| crystal | symmetry | case | functional | result |
|---|---|---|---|---|
| MgAc2O4 | I4/mmm, #139 | - | MACE-MPA-0 (machine-learned potential) | volume 14.9 Å³/atom |
| CaCuAl | I4/mmm, #139 | neutral V_{Ca}, 30-site supercell, all Δμ = 0 relative to the elemental phases | DFT (r2SCAN) | defect formation energy 2.72 eV |